Simulation summary

Q: What does r2SCAN give for Sn substituting for Si (next to 9 Si, 2 Ta and 3 W) in Ta2WSi6 [C222] (4.17% Sn)?
A: The D(E) averaged from about 0.4 eV below to about 0.4 eV above EF is 0.255 states/eV per atom.

Task: estimate the PBEsol result for Ge4 Ni4 Pd3 Si1 [Fmm2].
Answer: D(E) averaged from about 0.4 eV below to about 0.4 eV above EF 0.418 states/eV per atom

Q: What does WC give for lanthanum monosulfide [I4/mmm]?
A: The D(E) averaged from about 0.4 eV below to about 0.4 eV above EF is 0.486 states/eV per atom.

Task: estimate the r2SCAN+rVV10 result for As substituting for Se (next to 3 Ti) in TiMoS2Se2 [P3m1] (1 in 8).
Answer: D(E) averaged from about 0.4 eV below to about 0.4 eV above EF 0.277 states/eV per atom

Q: What does WC give for substitutional nitrogen on the oxygen site (NO) (next to 2 Ru and 1 Ti) in O4 Ru1 Ti1 [Cmmm] (x_N = 25%)?
A: The D(E) averaged from about 0.4 eV below to about 0.4 eV above EF is 0.267 states/eV per atom.

Q: What does LDA give for antifluorite magnesium plumbide?
A: The D(E) averaged from about 0.4 eV below to about 0.4 eV above EF is 0.129 states/eV per atom.

Task: estimate the AM05 result for substitutional silver on the zinc site (AgZn) in Pb1 Zn1 [Pm-3m] (1 of 16 replaced).
Answer: D(E) averaged from about 0.4 eV below to about 0.4 eV above EF 0.437 states/eV per atom

Q: What does rVV10 give for Ge substituting for B in ScBSe3 [I-4m2] (under -1.5% of biaxial strain in the (001) plane (on the ordered crystal's own axes), 1 in 5) (remark: doubtful: the average over energy may be far from the value at the Fermi level itself, and can even change the other way)?
A: The D(E) averaged from about 0.4 eV below to about 0.4 eV above EF is 0.260 states/eV per atom.